Computed values

Within r2SCAN, an O vacancy with added N near the interface of amorphous Al2O3 on β-Ga2O3(-201) (0.7 Å into the amorphous Al2O3 from interface 2) (remark: one site in one model; a lower structure may be missing; not checked against measurements) is found to have a dissociation energy for release of a free N atom, defect charge q = +2 in both initial and final states of 1.22 eV and a binding energy (positive if bound) relative to a free N atom (Fermi level at mid-gap of β-Ga2O3) of 2.63 eV. Within HISS, oxygen vacancy with incorporated nitrogen near the interface between amorphous Al$_{2}$O$_{3}$ and the amorphous InGaZnO$_{4}$ beneath it (a-InGaZnO$_{4}$ side of interface 2, d = 6.6 Å) (remark: one site in one model; includes a wider rearrangement of the stack; its depth differs with its charge; not checked against measurements) is found to have a dissociation energy for release of a free N atom, defect charge q = +1 in both initial and final states of 2.43 eV. Within r2SCAN, (V_O + N) near the interface of amorphous SiO$_{2}$ with overlying monoclinic HfO$_{2}$(001) (1.5 Å from interface 1 in m-HfO$_{2}$) (remark: one site in one model; includes a wider rearrangement of the stack; not checked against measurements) is found to have a dissociation energy for release of a free N atom, defect charge q = +1 in both initial and final states of 4.16 eV. Within r2SCAN, an O vacancy with added N near the interface of amorphous SiO2 on amorphous InGaZnO4 (model 2) (1.3 Å into the amorphous InGaZnO4 from interface 2) (remark: one site in one model; a lower structure may be missing; the defect moves or rebonds away from this site; includes a wider rearrangement of the stack; not checked against measurements) is found to have a dissociation energy for release of a free N atom, defect charge q = +2 in both initial and final states of 2.49 eV. an O vacancy with added N near the interface of amorphous ZrO2 on amorphous Al2O3 (0.1 Å into the amorphous Al2O3 from interface 1) was studied in HSE06 (remark: one site in one model; not checked against measurements), where its dissociation energy for release of a free N atom, defect charge q = +1 in both initial and final states equals 4.72 eV, its dissociation energy for release of a free N atom, defect charge q = 0 in both initial and final states equals 6.27 eV, its dissociation energy for release of a free N atom, defect charge q = -1 in both initial and final states equals 8.60 eV and its binding energy E$_{b}$ referenced to an isolated N atom, positive for a bound state, for the Fermi level at the conduction band minimum of amorphous ZrO$_{2}$ equals 8.60 eV. Within r²SCAN+rVV10, an O vacancy plus N close to the interface between amorphous Al$_{2}$O$_{3}$ and a MoS$_{2}$ monolayer (a-Al$_{2}$O$_{3}$ side of interface 1, d = 1.5 Å) (remark: one site in one model; includes a wider rearrangement of the stack; a lower structure may be missing; its depth differs with its charge; not checked against measurements) is found to have a N binding energy vs. the free atom, positive when bound, E$_{F}$ at the 1L-MoS$_{2}$ VBM of 1.69 eV. Within HISS, the (V_O + N) complex near the interface of an amorphous Al$_{2}$O$_{3}$ layer on ZnO(11$\bar{2}$0) (a-Al$_{2}$O$_{3}$ side of interface 1, d = 0.5 Å) (remark: one site in one model; a lower structure may be missing; not checked against measurements) is found to have an energy gain on capture of a neutral N atom from vacuum (Fermi level at the ZnO conduction-band minimum, positive if exothermic) of 5.31 eV.